DFT results

* strontium trisulfide (Aea2, orthorhombic), (010)-oriented surface, 8.1-Å-thick slab: r²SCAN E$_{vac}$ − E$_{CBM}$ 3.42 eV
* Ag$_3$PSe$_4$ (Pmn2$_1$, orthorhombic), Ni replacing P (NiP), on 1 of 4 sublattice sites: HSE06 (remark: doubtful: it includes the strain energy of another functional's geometry) energy of substitution 1.90 eV
* paramelaconite (Cu$_4$O$_3$), As replacing O (AsO) (site 1 of 2), on 1 of 12 sublattice sites: EV93 density of states N(E) averaged over approximately E$_F$ ± 0.4 eV 0.315 states/eV per atom, DOS spin polarization near E$_F$ -7.23 %, total spin magnetic moment of the cell 2.889 μ_B, highest spin magnetic moment among all atomic sites 0.427 μ_B
* Mg$_3$TaPd$_4$ (P4/mmm, tetragonal): PBEsol bulk modulus 126 GPa
* Sr$_4$Pt$_2$Cu$_6$PbAs$_7$ (C2, monoclinic), near configuration: rev-vdW-DF2 density of states N(E) averaged over approximately E$_F$ ± 0.4 eV 0.385 states/eV per atom
* ordered In$_{0.625}$Ga$_{0.375}$Te (I4/mmm, tetragonal), neutral H interstitial (H$_{\mathrm{i}}$), 32-atom cell, chemical potentials of the pure elements: HSE06 (remark: doubtful: it includes the strain energy of another functional's geometry) defect formation energy 0.38 eV
* BaZn$_3$Al$_4$ (P4/mmm, tetragonal), Pb replacing Al (PbAl), on 1 of 16 sublattice sites: r²SCAN energy of substitution 0.36 eV
* In2TeSe (P-6m2), Ga substituting for In (next to 1 In and 3 Te), 1 in 16: r2SCAN+D3(BJ) theoretical width of the largest electronic gap close to E$_F$ 0.425 eV, theoretical energy separation between the highest filled and lowest empty states 0.425 eV
* KBaVF$_6$ (P3m1, trigonal), neutral F vacancy (Vac$_{\mathrm{F}}$) (site 1 of 2), simulation box of 27 atoms: r²SCAN mean radial shift ⟨Δr⟩ of the defect's first neighbours (negative if inward) 0.045 Å, max. displacement of host atoms 0.405 Å
* FePt$_4$ (I4/m, tetragonal), (110)-oriented surface, 13.0-Å-thick slab: PBEsol E$_{vac}$ − E$_F$ 5.25 eV
* antifluorite dipotassium polonide, (111)-oriented surface, 14.3-Å-thick slab: WC IP 3.50 eV
* Zr$_3$CuAl$_3$Si$_2$ (P31m, trigonal), Pb replacing Al (PbAl), on 1 of 9 sublattice sites: r²SCAN energy of substitution 2.36 eV
* Rb$_4$AuBr$_3$ (Cmmm, orthorhombic): vdW-DF3-opt2 theoretical width of the largest electronic gap close to E$_F$ 3.354 eV, theoretical energy separation between the highest filled and lowest empty states 3.354 eV
* Bi$_2$OS$_2$ (Cmc2$_1$, orthorhombic), neutral S vacancy (VS) (9-fold site), 30-atom cell, chemical potentials of the pure elements: MACE-MPA-0 (machine-learned potential) (remark: doubtful: it relaxed to a cell whose proportions differ from the given one's by over 8%) defect formation energy 1.76 eV
* Cu8Se (I4/mmm), (100) surface, 15.6 Å film: HSE06 (remark: doubtful) density of states N(E) averaged over approximately E$_F$ ± 0.2 eV 0.220 states/eV per atom
* VMn$_3$Te$_8$ (R-3m, rhombohedral), sheet, 2-layer slab: PBEsol+DMFT largest screened d-shell local moment in the paramagnetic phase 3.211 μ_B, highest instantaneous on-site magnetic moment of the d electrons 3.423 μ_B
* MgBeSe2 (I-42d), (110) surface, 10.0 Å film: HSE06 specific surface energy 0.48 J m-2
* Ca2Pd6As3 (P31m): HSE06 density of states N(E) averaged over approximately E$_F$ ± 0.4 eV 0.218 states/eV per atom
* Sn$_3$S$_4$Se$_2$ (R3, rhombohedral), sheet, 3-layer slab: LDA hole conductivity effective mass (directional harmonic mean) 1.037 m_e
* NaCeSe$_2$ (R-3m, rhombohedral): r²SCAN volume per atom 27.8 Å³ per atom
* antimony oxysulfide (P4/nmm, tetragonal): HSE12 theoretical band gap E$_g$ 0.68 eV
* AgZnAsO$_4$ (I-4, tetragonal): HSE06 theoretical minimum direct band gap 3.460 eV
* KLiO (Cmce, orthorhombic), (001)-oriented surface, 12.8-Å-thick slab: WC theoretical band gap E$_g$ 2.05 eV
* Mg$_2$Au$_3$Ag$_4$ (C2/m, monoclinic): HSE12s+SOC density of states N(E) averaged over approximately E$_F$ ± 0.2 eV 0.213 states/eV per atom
* MnBiS2Cl (Pnma), (010) surface, 3.8 Å film: LDA (remark: not the ground state) theoretical band gap E$_g$ 1.06 eV
* SrPdF$_6$ (R-3m, rhombohedral): PBEsol volume per atom 13.1 Å³ per atom
* Nb$_5$Mo$_4$ (P-3m1, trigonal): PBEsol bulk modulus 225 GPa
* Ge$_6$SnSe$_8$, neutral Se vacancy (VSe) (next to 2 Ge and 1 Sn) in a sheet, 30-atom cell, chemical potentials of the pure elements: r²SCAN (remark: doubtful: it includes the strain energy of another functional's geometry) defect formation energy 1.38 eV
* ZrSe3 (P21/m): r2SCAN+D3(BJ) density of states N(E) averaged over approximately E$_F$ ± 0.4 eV 0.059 states/eV per atom
* K$_2$PbSeTe (P-1, triclinic): HSE06 theoretical width of the largest electronic gap close to E$_F$ 1.597 eV, theoretical energy separation between the highest filled and lowest empty states 1.597 eV
* Cs$_3$RbNa$_2$As$_2$ (P3m1, trigonal): WC (remark: doubtful) hole conductivity effective mass (directional harmonic mean) 2.316 m_e
* TaMoReSe$_6$, sheet: r²SCAN E$_{vac}$ − E$_{CBM}$ 4.28 eV